Calculated properties

When 3R-NbS2 (R3m) ([11-20]–[0001] shear strain: +3%) is calculated with HSE06+D3(BJ), the electronic DOS in a window of about ±0.2 eV centered on the Fermi energy is 0.699 states/eV per atom, the ⟨vF⟩ is 3.002 10⁵ m/s, the E(ε) − E(0) is 0.893 meV per atom and the shear stress component is 0.526 GPa.
When Ta2Cr3Mn (R-3m) is calculated with HSE06 hybrid DFT, the electronic DOS in a window of about ±0.2 eV centered on the Fermi energy is 0.664 states/eV per atom.
We ran WC on Ti3Nb3Au2 (R32) and found that its electronic DOS in a window of about ±0.2 eV centered on the Fermi energy is 0.671 states/eV per atom.
We ran r2SCAN meta-GGA on HfTaAlC (P-6m2) and found that its electronic DOS in a window of about ±0.2 eV centered on the Fermi energy is 0.319 states/eV per atom.
We ran r2SCAN-L on MoSi (P4/nmm) and found that its electronic DOS in a window of about ±0.2 eV centered on the Fermi energy is 0.367 states/eV per atom.
We ran mBEEF on SrAu5Zn (I-4m2) (remark: doubtful) and found that its electronic DOS in a window of about ±0.2 eV centered on the Fermi energy is 0.369 states/eV per atom.
When GeSi8C (R3m) is calculated with DFT-LDA, the electronic DOS in a window of about ±0.2 eV centered on the Fermi energy is 0.082 states/eV per atom.
When InSH (P-6m2) is calculated with DFT (PBEsol), the electronic DOS in a window of about ±0.2 eV centered on the Fermi energy is 0.308 states/eV per atom and the ⟨vF⟩ is 5.387 10⁵ m/s.
When NbMo3CN (Imm2) is calculated with vdW-DF-cx, the electronic DOS in a window of about ±0.2 eV centered on the Fermi energy is 0.414 states/eV per atom.
When PtAu2Al (I-4m2) is calculated with HSE06 hybrid DFT, the electronic DOS in a window of about ±0.2 eV centered on the Fermi energy is 0.241 states/eV per atom and the ⟨vF⟩ is 10.95 10⁵ m/s.
When VMoN (P4/nmm) is calculated with HSE06 hybrid DFT, the electronic DOS in a window of about ±0.2 eV centered on the Fermi energy is 0.444 states/eV per atom.
When CsWBr6 (R-3m) (under biaxial strain of +1.5% in the (0001) plane) is calculated with AM05, the electronic DOS in a window of about ±0.2 eV centered on the Fermi energy is 1.347 states/eV per atom.